Simulation summary

DFT (r2SCAN) predicts that cleavage fracture on a (111) plane decorated with Al_Cu substitutional defects in Cu (copper) (space group Fm-3m, No. 225) (4.52 Al per nm² or 1 per 4 primitive cells of the plane, neutral cell, cut between atomic planes 2.06 Å apart, with Al on the relaxed surface after cleaving) has an Al Bader charge of 1.33 e, a minimum Al-Cu distance of 2.53 Å and an Al height above the topmost host atom of 0.12 Å. r²SCAN on r²SCAN+rVV10 geometries gives an Al atom (bonded to 3 C, and to O of the surface) of intact adsorbed Al2Me6 on OH-terminated α-cristobalite SiO2(101) bearing 4.9 single Si–OH groups per square nanometer (coverage 0.61 per nm²) (remark: partly dissociated, with a bond stretched by over 18%) a Bader atomic charge q(Al) in the electronic ground state of 2.32 e, a Bader charge on Al in the core-hole state, including the charge of the hole of 2.42 e and a Bader electron gain ΔN of the adsorbate in response to core ionization (overestimates the transferred charge) of 0.13. r²SCAN on r²SCAN+rVV10 geometries gives an Al atom (in C2H6Al; bonded to 2 C, and to Cl of the surface) of reacted AlMe3 (split into C2H6AlCl (with Cl from the slab, with no bond to the surface) and CH3 (on Si)) on Cl/Si(111) (1 ML, one Cl on each top Si) (coverage 0.87 per nm²) (remark: other products may be lower) a Bader atomic charge q(Al) in the electronic ground state of 2.27 e, a Bader charge on Al in the core-hole state, including the charge of the hole of 2.31 e and a Bader electron gain ΔN of the adsorbate in response to core ionization (overestimates the transferred charge) of 0.34. r²SCAN on r²SCAN+rVV10 geometries gives a surface Al atom (bonded to 6 O; 3.3 Å below the surface's top heavy atom; one of 14 alike) of α-Al2O3(0001) after hydroxylation, with 5.1 OH/nm² in terminal and 5.1 OH/nm² in bridging positions a Bader atomic charge q(Al) in the electronic ground state of 2.51 e, a Bader charge on Al in the core-hole state, including the charge of the hole of 2.99 e and a max–min spread in initial-state Al 2p3/2 chemical shifts among like atoms of 0.33 eV.